{"compound": "Cu2Ru3O8 (100)", "space_group": "C2/m, no. 12", "system": "4.7 Å thick film", "method": "r²SCAN", "remark": "doubtful", "E_surf [J m-2]": 0.45}
{"compound": "La3Ag3In", "space_group": "P-1", "system": "(001) surface, 14.6 Å film", "method": "vdW-DF", "remark": "doubtful: it includes the strain energy of another functional's geometry", "E_surf [J m-2]": 0.90}
{"compound": "SrCuGe (11-20)", "space_group": "P6_3/mmc, no. 194", "system": "6.2 Å thick film", "method": "LDA", "remark": "doubtful: it includes the strain energy of another functional's geometry", "E_surf [J m-2]": 1.20}
{"compound": "Ti3MoCu2 (110)", "space_group": "P4/mmm, no. 123", "system": "6.7 Å thick film", "method": "r²SCAN", "E_surf [J m-2]": 2.11}
{"compound": "CaTiF6", "space_group": "C2/m", "system": "(100) surface, 8.2 Å film", "method": "SevenNet-l3i5 (machine-learned potential)", "E_surf [J m-2]": 0.28}
{"compound": "VCo4Al5", "space_group": "P4/mmm", "system": "(101) surface, 11.0 Å film", "method": "r²SCAN", "remark": "doubtful", "E_surf [J m-2]": 2.49}
{"compound": "PtNiCu6 (010)", "space_group": "C2/m, no. 12", "system": "7.3 Å thick film", "method": "MACE-MPA-0 (machine-learned potential)", "E_surf [J m-2]": 1.53}
{"compound": "hafnium monosulfide (HfS)", "space_group": "I4_1md, no. 109", "system": "(110) surface, 8.3 Å thick film", "method": "LDA", "remark": "doubtful: it includes the strain energy of another functional's geometry", "E_surf [J m-2]": 2.11}
{"compound": "La6AlSb2", "space_group": "P-62m", "system": "(10-10) surface, 22.0 Å film", "method": "rMS-RPBEl", "remark": "doubtful: it includes the strain energy of another functional's geometry", "E_surf [J m-2]": 0.72}
{"compound": "CsPO2H2 (100)", "space_group": "Pnma, no. 62", "system": "12.7 Å thick film", "method": "HSE06", "E_surf [J m-2]": 0.13}
{"compound": "ordered Mg0.5Cd0.5Se (010)", "space_group": "Cm, no. 8", "system": "8.5 Å thick film", "method": "r²SCAN", "E_surf [J m-2]": 0.44}
{"compound": "Pd2Au6Al (100)", "space_group": "C2/m, no. 12", "system": "14.1 Å thick film", "method": "PBEsol", "E_surf [J m-2]": 1.17}
{"compound": "Nb4AlB (101)", "space_group": "P4/mcc, no. 124", "system": "5.8 Å thick film", "method": "r2SCAN+rVV10", "E_surf [J m-2]": 2.89}
{"compound": "Ti2Pt2GaSb (110)", "space_group": "I-42d, no. 122", "system": "6.4 Å thick film", "method": "r²SCAN", "E_surf [J m-2]": 1.81}
{"compound": "B3P2As (11-20)", "space_group": "P3m1, no. 156", "system": "4.9 Å thick film", "method": "SCAN+rVV10", "remark": "doubtful: it includes the strain energy of another functional's geometry", "E_surf [J m-2]": 2.10}
{"compound": "Zn2ZrF8 (001)", "space_group": "C2/m, no. 12", "system": "8.5 Å thick film", "method": "r²SCAN", "E_surf [J m-2]": 0.18}
{"compound": "Ru2Co3Ni (11-20)", "space_group": "P3m1, no. 156", "system": "3.9 Å thick film", "method": "PET-OMat-S (machine-learned potential)", "E_surf [J m-2]": 2.61}
{"compound": "Ir5ZnAl4 (110)", "space_group": "P4/mmm, no. 123", "system": "8.4 Å thick film", "method": "PBEsol", "E_surf [J m-2]": 2.37}
{"compound": "BeCdSe2 (110)", "space_group": "Pmc2_1, no. 26", "system": "13.5 Å thick film", "method": "r2SCAN+D3(BJ)-ATM", "E_surf [J m-2]": 0.43}
{"compound": "CrCoPt2 (100)", "space_group": "I4/mmm, no. 139", "system": "3.7 Å thick film", "method": "r²SCAN", "remark": "not the ground state", "E_surf [J m-2]": 2.11}
{"compound": "Co3Pd2Ni3", "space_group": "R3m", "system": "(11-20) surface, 6.4 Å film", "method": "r2SCAN+rVV10", "remark": "doubtful: it includes the strain energy of another functional's geometry", "E_surf [J m-2]": 2.30}
{"compound": "K2Pt (110)", "space_group": "Fm-3m, no. 225", "system": "10.6 Å thick film", "method": "HISS", "remark": "doubtful: it includes the strain energy of another functional's geometry", "E_surf [J m-2]": 0.24}
{"compound": "Ca2YZn3 (110)", "space_group": "P4/mmm, no. 123", "system": "5.0 Å thick film", "method": "PBEsol", "E_surf [J m-2]": 0.86}
{"compound": "B2NP (110)", "space_group": "Pmc2_1, no. 26", "system": "10.0 Å thick film", "method": "HSE12", "remark": "doubtful: it includes the strain energy of another functional's geometry", "E_surf [J m-2]": 0.49}